DFT results

CoAl6Ge2 (P-62m), (10-10) surface, 17.2 Å film; DFT-PBEsol; WF: 4.08 eV
PdNiGeSi (Pmc2<sub>1</sub>), (010) surface, 11.8-Å-thick slab; DFT-PBEsol; WF: 4.35 eV
Mg<sub>3</sub>AuAg<sub>2</sub> (P4/mmm), (101) surface, 9.3-Å-thick slab; r²SCAN+rVV10; WF: 3.72 eV
TiMo3, (010) film, about 9 Å thick ({110} on the underlying cubic axes), with Nb for the outermost Ti; DFT-HSE06; WF: 4.58 eV
ordered Hf<sub>0.5</sub>Zr<sub>0.5</sub>N (Pmmn), (010) surface, 4.5-Å-thick slab; DFT-PBEsol; WF: 2.83 eV
MoIr3Al2 (P4/mmm), (110) surface, 4.1 Å film; r²SCAN+SOC; WF: 4.90 eV
Ni<sub>2</sub>As (Fm-3m), (111) surface, 6.2-Å-thick slab; SOGGA; WF: 4.46 eV
MoReS2Te2 (Imm2), (110) surface, 15.0 Å film; vdW-DF-cx (remark: doubtful); WF: 4.66 eV
MgAg<sub>3</sub>, thin (0001)-oriented layer, about 7 Å thick, with copper in place of the outermost silver; DFT-r2SCAN; WF: 3.99 eV
Pd<sub>6</sub>AuZn<sub>2</sub>, thin (010)-oriented layer, film thickness ca. 11 Å, Miller indices {001} in the underlying tetragonal lattice, Pt substitution at the outermost Pd positions; DFT-r2SCAN; WF: 5.61 eV
Hf<sub>5</sub>VRu<sub>4</sub> (P4/mmm), (110) surface, 9.1-Å-thick slab; DFT-r2SCAN (remark: doubtful); WF: 4.35 eV
AgAl<sub>3</sub> (Pmmn), (010) surface, 8.0-Å-thick slab; optB88-vdW; WF: 4.27 eV